Computed values

tetragonal Pd₅Mg₂P₂ [#123]
functional: a learned potential, on a structure that the potential relaxed and DFT didn't
volume by a learned potential, on a structure that it relaxed and DFT didn't: 15.19 Å³ per atom
formation energy by a learned potential, on a structure that it relaxed and DFT didn't: -0.578 eV per atom
energy above rivals by a learned potential, on a structure that it relaxed and DFT didn't: 102 meV per atom